DFT results

rock-salt PbTe, ε_biax = +2.4% in the (111) plane / PBEsol / energy relative to the unstrained cell 6.936 meV/atom / mean in-plane stress, positive in tension 1.402 GPa